Computed values

According to PBEsol on rescaled r2SCAN geometries, vacancy-trapped nitrogen in Os (osmium) (No. 194) (N next to 3 Os, including the vacancy's formation, N taken from N2 gas) (remark: not checked against measurements) has a solution energy (without zero-point energy) of 4.31 eV and a solution energy (with zero-point energy from r2SCAN) of 4.33 eV. At the optB86b-vdW on r2SCAN geometries level, interstitial vanadium in Ta2N (tantalum heminitride) (No. 162) (remark: not checked against measurements) shows a solution energy (against bulk V) of 6.40 eV. According to optB86b-vdW on r2SCAN geometries, substitutional beryllium on the nickel site in Ni2Si (dinickel silicide) (No. 62) (the lowest of the inequivalent sites) (remark: not checked against measurements) has a solution energy (against bulk Be and bulk Ni) of 0.84 eV. At the PBEsol on r2SCAN geometries level, substitutional gallium on the carbon site in NbC (columbium carbide) (No. 225) (remark: not checked against measurements; the ideal crystal is unstable in this method) shows a solution energy (against bulk Ga and diamond) of 3.48 eV. According to PBEsol on r2SCAN geometries, substitutional zirconium on the palladium site in Pd2Si (dipalladium silicide) (No. 189) (the lowest of the inequivalent sites, rich limits set by the pure elements or spontaneous vacancies, ignoring other compounds) (remark: not checked against measurements; the whole cell distorts, so it may depend on the cell's size) has a solution energy (Pd-rich, Zr from bulk Zr) of -0.26 eV and a solution energy (Si-rich, Zr from bulk Zr) of -1.41 eV. According to optB86b-vdW on r2SCAN geometries, Zr on Hf's site in HfC (Fm-3m) (remark: not checked against measurements) has a solution energy (against bulk Zr and bulk Hf) of 0.14 eV. According to optB86b-vdW on r2SCAN geometries, substitutional potassium on the titanium site in TiC (titanium(IV) carbide) (No. 225) (rich limits set by the pure elements or spontaneous vacancies, ignoring other compounds) (remark: not checked against measurements) has a solution energy (Ti-rich, K from bulk K) of 10.27 eV and a solution energy (C-rich, K from bulk K) of 9.41 eV. According to RPBE on r2SCAN geometries, Zr_i in amorphous NbN (relaxed from the largest voids, mean over sites) (remark: not checked against measurements; a learned potential made the glass; an estimate, as the glass settled further at some sites) has a solution energy (against bulk Zr) of -0.67 eV.